Computed values

Formula & Symmetry & Case & Functional & Remark & Result \\
\hline
m-HfO2 & - & Al_Hf–Al_Hf center, q = -1, S = 1/2, approximately C1 symmetry & DD-PBE0 on HSE06 geometries & this charge is never the stable one & summed spin population Σρ(Al) -0.01 electrons; summed spin population Σρ(Hf) -0.01 electrons; summed spin population Σρ(O) 1.02 electrons \\
wurtzite AlN & - & B_Al–Zr_Al center, q = 0, S = 1/2, approximately C1 symmetry & HSE06 & - & summed spin population Σρ(Al) 0.18 electrons; summed spin population Σρ(B) 0.02 electrons; summed spin population Σρ(N) 0.23 electrons; summed spin population Σρ(Zr) 0.57 electrons \\
alpha-Al2O3 & R-3c & C on O's site next to Si on Al's site, charge +1, spin 1, about C1 symmetry & DD-PBE0 on HSE06 geometries & - & summed spin population Σρ(Al) 0.17 electrons; summed spin population Σρ(C) 1.46 electrons; summed spin population Σρ(O) 0.37 electrons; summed spin population Σρ(Si) 0.01 electrons \\
wurtzite GaN & P63mc & Al_Ga–F_i center, net charge 0, electron spin 1/2, roughly Cs local symmetry & HSE06 & this charge is never the stable one & summed spin population Σρ(Al) 0.00 electrons; summed spin population Σρ(F) 0.08 electrons; summed spin population Σρ(Ga) -0.01 electrons; summed spin population Σρ(N) 0.93 electrons \\
HfZrO4 & Pc & Al on Zr's site next to Ga on Hf's site, polar orthorhombic phase, Hf and Zr in alternate (001) planes, charge -1, spin 1/2, about C1 symmetry & r2SCAN on HSE06 geometries & this charge is never the stable one & summed spin population Σρ(Al) -0.01 electrons; summed spin population Σρ(Ga) 0.00 electrons; summed spin population Σρ(Hf) 0.00 electrons; summed spin population Σρ(O) 1.03 electrons; summed spin population Σρ(Zr) -0.01 electrons \\
tetragonal SrTiO3 & I4/mcm & Al on Ti's site next to F on O's site, charge +1, spin 1/2, on the O site with 4 Sr and 2 Ti at a mean 2.49 Å, about C1 symmetry & PBEsol on HSE06 geometries & some of the distortion may be the host's own & summed spin population Σρ(Al) -0.01 electrons; summed spin population Σρ(F) 0.00 electrons; summed spin population Σρ(O) 1.05 electrons; summed spin population Σρ(Sr) -0.01 electrons; summed spin population Σρ(Ti) -0.04 electrons \\
alpha-quartz SiO2 & P3221 & Al on Si's site next to Ga on Si's site, charge -1, spin 1/2, about C1 symmetry & HSE06 & - & summed spin population Σρ(Al) -0.01 electrons; summed spin population Σρ(Ga) -0.01 electrons; summed spin population Σρ(O) 1.01 electrons; summed spin population Σρ(Si) 0.00 electrons \\
hafnon (HfSiO4) & - & Al_Si–P_Si center, q = -1, S = 1/2, approximately C1 symmetry & DD-PBE0 on HSE06 geometries & this charge is never the stable one & summed spin population Σρ(Al) 0.00 electrons; summed spin population Σρ(Hf) 0.04 electrons; summed spin population Σρ(O) 0.47 electrons; summed spin population Σρ(P) 0.48 electrons; summed spin population Σρ(Si) 0.01 electrons \\
diamond (C) & - & Al_C–B_C center, charge state -1, total spin 1/2, approximate point group C3v & HSE06 & - & summed spin population Σρ(Al) 0.17 electrons; summed spin population Σρ(B) 0.46 electrons; summed spin population Σρ(C) 0.37 electrons \\